{"formula": "As6EuHfIn16Se36", "sg": "P1, no. 1", "xc": "r²SCAN+rVV10", "remark": "the magnetic order is undecided", "net magnetic moment μ [μB per atom]": 0.11}
{"formula": "HfSe4Zr", "sg": "P-3m1, no. 164", "xc": "r²SCAN+rVV10", "incompressibility [GPa]": 35}
{"formula": "Al4As4MgTe", "sg": "Cmc2_1, no. 36", "xc": "HSE", "computed energy gap [eV]": 2.10}
{"formula": "Ba4O12Sr3", "sg": "C2/c, no. 15", "xc": "HSE", "computed direct gap Eg^dir [eV]": 3.95, "computed Eg (with SOC) [eV]": 3.61, "volumetric mass density [g/cm³]": 5.21, "formation energy with respect to competing phases [meV atom⁻¹]": 63}
{"formula": "CuPt2O3", "sg": "Ama2", "xc": "r²SCAN", "volumetric mass density [g/cm³]": 11.41, "formation energy with respect to competing phases [meV atom⁻¹]": 27, "cohesive energy [eV atom⁻¹]": 4.55}
{"formula": "Cu2S3Si", "sg": "Imm2, no. 44", "xc": "r²SCAN", "volume [Å3/atom]": 17.4}
{"formula": "GeN4Sr4", "sg": "C2/c, no. 15", "xc": "r²SCANh", "volume [Å3/atom]": 18.1}
{"formula": "TaW8", "sg": "R-3, no. 148", "xc": "r²SCAN", "volume [Å3/atom]": 16.1}
{"formula": "Sc6(CN2)3N4", "sg": "C2/m", "xc": "r²SCAN", "incompressibility [GPa]": 142}
{"formula": "NH4Mo5S10·2NH3", "sg": "Pm", "xc": "rev-vdW-DF2", "net magnetic moment μ [μB per atom]": 0.00}
{"formula": "Cu4HfLi(100)", "sg": "F-43m, no. 216", "xc": "r²SCAN", "work function [eV]": 3.75}
{"formula": "BIT(711)", "sg": "Cc, no. 9", "xc": "r²SCAN", "remark": "with the H2O split", "H2O adsorption energy at a metal or metalloid cation site [eV]": -1.79, "adsorption energy difference (H2O minus NH3) at a metal or metalloid cation site [eV]": -0.51}
{"formula": "Bi4HfO24PbSr10", "sg": "P-1, no. 2", "case": "Na_Sr defect", "xc": "the study of a defect (r²SCAN, against HSE06's band edges)", "dopant formation energy ΔEf at EF = E_VBM + Eg/2 [eV]": 1.65}
{"formula": "BeGa2N4Si", "sg": "Pc, no. 7", "xc": "r²SCAN", "shear modulus μ [GPa]": 145, "elastic modulus (E) [GPa]": 355}
{"formula": "ClF2Gd2O3Y", "sg": "P-3m1, no. 164", "xc": "r²SCAN+rVV10", "volumetric mass density [g/cm³]": 6.22, "formation energy with respect to competing phases [meV atom⁻¹]": 52, "cohesive energy [eV atom⁻¹]": 6.64}
{"formula": "BiN6W2Y(2-1-13)", "sg": "R3, no. 146", "xc": "r²SCAN", "E_surf [J m-2]": 1.23}
{"formula": "Y5MgAl3", "sg": "P63/mcm", "xc": "r²SCAN", "formation energy from the elements [eV atom⁻¹]": -0.34}
{"formula": "KMgRbSe2SiTe2", "sg": "Cmm2, no. 35", "xc": "r²SCAN+rVV10", "shear modulus μ [GPa]": 13, "elastic modulus (E) [GPa]": 32}
{"formula": "Mo2Ni3Pd3W", "sg": "Ama2, no. 40", "case": "V_Ni⁰ defect", "xc": "r²SCAN", "change in total cell magnetization due to one vacancy [Bohr magnetons]": 0.00}
{"formula": "Ir4Os4Ta3VZn4", "sg": "P-43m, no. 215", "xc": "r²SCAN", "volumetric mass density [g/cm³]": 17.10, "formation energy with respect to competing phases [meV atom⁻¹]": 18, "cohesive energy [eV atom⁻¹]": 6.39, "density of states at the Fermi level [per eV per atom]": 0.06}
{"formula": "Ga4In2Ni6Zr", "sg": "P6/mmm, no. 191", "xc": "r²SCAN+rVV10", "volume [Å3/atom]": 13.9}
{"formula": "niobia", "sg": "P2_1/c, no. 14", "experimental value": "Nb2O5 (phase not stated): band gap = 3.49 eV", "xc": "HSE", "computed energy gap [eV]": 3.29}
{"formula": "Al8In10P20SiZn", "sg": "P1, no. 1", "xc": "r²SCAN+rVV10", "volume [Å3/atom]": 22.6}
{"formula": "cadmium metaarsenate(10-12)", "sg": "P-31m, no. 162", "xc": "r²SCAN", "ionisation energy [eV]": 7.63}
{"formula": "Ga3InTe4", "sg": "I422, no. 97", "xc": "r²SCAN+rVV10", "volume [Å3/atom]": 28.8}
{"formula": "HoPdGa2", "sg": "Cmcm", "case": "(041) surface", "xc": "r²SCAN", "work function [eV]": 3.88}
{"formula": "FeIr2Li", "sg": "Fm-3m, no. 225", "xc": "r²SCAN", "net magnetic moment μ [μB per atom]": 0.00}
{"formula": "O6Si2Ti", "sg": "I-42d, no. 122", "xc": "HSE", "net magnetic moment μ [μB per atom]": 0.00}
{"formula": "Al2In4O9", "sg": "Cmcm, no. 63", "xc": "r²SCAN", "volumetric mass density [g/cm³]": 6.25, "formation energy with respect to competing phases [meV atom⁻¹]": 31, "cohesive energy [eV atom⁻¹]": 5.13}
{"formula": "ILiMg26Se26", "sg": "F-43m, no. 216", "xc": "HSEsol", "volume [Å3/atom]": 26.1}
{"formula": "B12Br2CsK5O20", "sg": "Pm, no. 6", "xc": "PBE0", "computed energy gap [eV]": 6.98}
{"formula": "Sc2Ge3Br", "sg": "Cmcm", "xc": "r²SCAN+rVV10", "formation energy from the elements [eV atom⁻¹]": -0.89}